DFT results

Y2AuCuSi2 [P-6m2], (11-20) surface, 6.3 Å film by SOGGA (remark: doubtful: it includes the strain energy of another functional's geometry) → surface formation energy 1.75 J m⁻²
calcium iron nickel silicide (CaFeNiSi2) [I-4m2, tetragonal], (100) surface, 7.7 Å film by DFT (r2SCAN) → surface formation energy 1.56 J m⁻²
VPd2Ag intermetallic [P4/mmm, tetragonal], (110) surface, 7.8 Å film by DFT-PBEsol → surface formation energy 1.81 J m⁻²
Ti4Mo [I4/m], (101) surface, 8.7 Å film by DFT (r2SCAN) → surface formation energy 2.28 J m⁻²
titanium tin sulfide (TiSnS4) [P21/c, monoclinic], (001) surface, 9.1 Å film by N12 (remark: doubtful: it includes the strain energy of another functional's geometry) → surface formation energy -0.42 J m⁻²
BaCu2P4 [Fddd], (010) surface, 5.0 Å film by HSE12s (remark: doubtful: it includes the strain energy of another functional's geometry) → surface formation energy 0.65 J m⁻²
scandium tin nitride (Sc6Sn2N) [Fm-3m, cubic], (111) surface, 20.5 Å film by DFT (r2SCAN) → surface formation energy 1.18 J m⁻²
calcium silver sulfide (CaAg2S2) [P-3m1, trigonal], (10-11) surface, 9.5 Å film by TM (remark: doubtful: it includes the strain energy of another functional's geometry) → surface formation energy 0.46 J m⁻²
(010) Na5Cl4Br surface [C2/m, monoclinic], 6.0 Å film by DFT-PBEsol → surface formation energy 0.35 J m⁻²
LiGeBiTe3 [P3m1], (11-20) surface, 6.4 Å film by DFT-PBEsol → surface formation energy 0.47 J m⁻²
Sc4Ru2ZnGa [R-3m], (11-20) surface, 9.1 Å film by PET-MAD-S 1.6 (machine-learned potential) → surface formation energy 1.57 J m⁻²
Mn2CoSn intermetallic [F-43m, cubic], (110) surface, 6.3 Å film by SevenNet-l3i5 (machine-learned potential) → surface formation energy 1.03 J m⁻²